First-principles data

single H2O inserted into amorphous In-Ga-Zn oxide (2:1:2 cation ratio) as an intact molecule or an OH pair, void-adjacent site average | DD-PBE0 (remark: a learned potential made the glass; not checked against measurements, and a related check on crystals missed) | energy as two hydroxyls less that as the whole molecule -0.20 eV
tetragonal Hf0.5Zr0.5O2 in P42/nmc with Si at 6.25% of the cation sites and uncompensated O vacancies at 3.12% of the O sites, no applied stress, one SQS realization with cell contents Hf15Zr15Si2O62 | HSE06 hybrid DFT (remark: the same calculation in r2SCAN+rVV10 missed its lab check; the tetragonal cell is distorted, and is tetragonal only on average) | mean static permittivity (at fixed strain) 30.2 | lowest principal static permittivity (at fixed strain) 18.8 | middle principal static permittivity (at fixed strain) 32.1 | highest principal static permittivity (at fixed strain) 39.7
SiC (4H polytype, (0001) surface, one OH bound to each top Si), reaction O-H* + MoOCl4 → O-MoCl4(OH)*, A = 0.98 nm², P = 10 Pa | transition-state theory on optB88-vdW//r²SCAN+rVV10 (remark: r2SCAN+rVV10 missed its lab check on sticking probabilities; a lower path may exist; an electron probably moves on adsorption; on the hexagonally stacked one of this polytype's two terraces; with estimated vibrations) | log10 of the rate constant of the reaction from the adsorbed state in s⁻¹ (250 °C) -0.4
beta-Si3N4 (0001) surface, 6.0 NH2/nm² + 6.0 NH/nm², reaction N-MoCl4* + N2H4 → N-MoCl3(NHNH2)* + HCl (co-reactant's ligand exchange; following N-H* + MoCl5 → N-MoCl4* + HCl; the grafted Mo is bonded to one N of the surface; one surface proton has also moved), 1.50 nm² supercell | transition-state theory on r²SCAN+rVV10 (remark: this method missed its lab check on barriers; a lower path may exist; the products lie above the transition state; the saddle may be that of another motion) | log10 of the rate constant of crossing the barrier in s⁻¹ (from the adsorbed state, 400 °C) 5.4
conversion of surface-bound cyclo[C(CH2)CHCHCHCH] to cyclo[C(CH)CHCHCHCH] by O adatoms, with OH* as co-product, on Rh(211) | harmonic transition-state theory on optB88-vdW//rev-vdW-DF2 (remark: the same calculation in rev-vdW-DF2 missed its lab check on barriers) | log10 of the forward rate constant in s⁻¹ (200 °C, per site at unit coverages) 0.7 | log10 of the forward rate constant in s⁻¹ (300 °C, per site at unit coverages) 2.9 | log10 of the forward rate constant in s⁻¹ (400 °C, per site at unit coverages) 4.3 | log10 of the backward rate constant in s⁻¹ (300 °C, per site at unit coverages) 5.2
polar orthorhombic ZrO2 (space group 29) with cation-site Mg at 3.12% and compensating O vacancies on 1.56% of the O sublattice, no applied stress, one SQS realization with cell contents Zr31MgO63 | DFT-LDA (remark: not checked against measurements) | Hill bulk modulus 218 GPa | Hill shear modulus 103 GPa
dissociative ionization of gaseous RhBr(CO) by electron impact to give RhBr + CO⁺ + 2 e⁻ | ωB97M-V//ωB97X-D3(BJ) (remark: not checked against measurements) | thermochemical threshold energy at 0 K 15.85 eV
ZrO2:Al,Ta (6.25 and 6.25 cat%, respectively) in the monoclinic P21/c phase, in-plane cell vectors of the polar phase's (001) plane scaled by +2% biaxial strain, own orientation of lowest energy, one special quasi-random Zr28Al2Ta2O64 cell | r²SCAN+rVV10 | effective coordination number of Al 5.4 | mean bond length of Al 1.944 Å | effective coordination number of Zr 6.5 | mean bond length of Zr 2.132 Å | effective coordination number of Ta 6.5 | mean bond length of Ta 2.039 Å
diamond cubic Si (Fd-3m), N–vacancy pair (V_{Si}–N_{Si}), total magnetization (μB): 1 for q = 0, 0 for q = -1 | r2SCAN meta-GGA (remark: the spin is unsure; such values missed their lab check) | relaxation energy (charge 0, from the geometry of charge -1) 0.23 eV | Huang Rhys factor (charge 0, from the geometry of charge -1) 15 | effective phonon energy (charge 0, along the 0/-1 configuration coordinate) 15 meV | relaxation energy (charge -1, from the geometry of charge 0) 0.23 eV | Huang Rhys factor (charge -1, from the geometry of charge 0) 15 | effective phonon energy (charge -1, along the 0/-1 configuration coordinate) 15 meV
amorphous Al2O3 surface bearing 7.2 OH groups per nm², reaction [C8H17S]* + MoO2Cl2 → Cl* + [C8H17S]MoO2Cl at a full inhibitor layer of 1-octanethiol (bound by OctSH + OH* → C8H17S* + H2O; 4.5 per nm²), A = 1.11 nm², P = 10 Pa | transition-state theory on r²SCAN+rVV10 (remark: not checked against measurements; from a constrained structure, not a true saddle; one patch of a glass that a learned potential made; the slab has a lower form; the top may be a constrained point on the way into the layer; with estimated vibrations) | log10 of the net rate per site in s⁻¹, ignoring competing reactions (250 °C) -1.2 | log10 of the net rate per site in s⁻¹, ignoring competing reactions (400 °C) -1.1 | log10 of the net rate per site in s⁻¹, ignoring competing reactions (550 °C) -0.9
quartz (SiO2) (P3_221), interstitial Li (Li_{i}), defect charge of +1 | r2SCAN meta-GGA (remark: such values missed their lab check; the frozen core may make Si's shifts 10 to 20% too large) | initial-state Si 2p binding-energy shift from the perfect crystal (mean over 2 atoms 2.6 Å from the defect's centre) 1.27 eV | initial-state Si 2p binding-energy shift from the perfect crystal (mean over 2 atoms 2.9 Å from the defect's centre) 1.04 eV | initial-state Si 2p binding-energy shift from the perfect crystal (mean over 2 atoms 3.2 Å from the defect's centre) 1.02 eV
gaseous Ta(SH)3, name: tris(sulfanyl)tantalum | ωB97X-D3(BJ) (remark: a ground state's spin is unsure; the neutral has a lower form) | zero-point energy 0.682 eV | lowest harmonic wavenumber 88 cm-1 | highest harmonic wavenumber 2261 cm-1
reaction CH3NH* → CH3N* + H* on Si-terminated ZrSi2(021) (axes c < a < b) | rev-vdW-DF2 | N-H distance in the transition state (breaking bond) 1.39 Å | magnitude of the transition state's imaginary frequency (rigid slab) 1319 cm-1 | net Bader charge on the adsorbate in the transition state -1.11 e | zero-point correction to the forward barrier -0.19 eV
gaseous Ta(NH2), name: amidotantalum | CCSD(T)//ωB97X-D3(BJ) (remark: not checked against measurements) | vertical electron affinity 0.24 eV | adiabatic electron affinity 0.30 eV | anion vertical detachment energy 0.35 eV
Ce-substituted InGaZnO4 (R3m, 11.1% of the Ga sublattice, 1.4×10²¹ cm⁻³), non-SOC calculation, crystal with distinct Ga and Zn layers, ordered array of charge-neutral dopants, undoped lattice constants from r2SCAN | TASK on r²SCAN geometries (remark: not checked against measurements; dopant states pin the Fermi level, so the carrier count is an estimate) | magnetic moment per dopant 0.93 μB | magnetic moment on Ce 0.68 μB | magnetic moment on Ce's neighbors -0.06 μB
the gas-phase dissociative electron attachment e⁻ + GaMe3(C2H4) → GaMe2(C2H4) + CH3⁻ | CCSD(T)//ωB97X-D3(BJ) (remark: not checked against measurements) | thermochemical threshold energy at 0 K 2.73 eV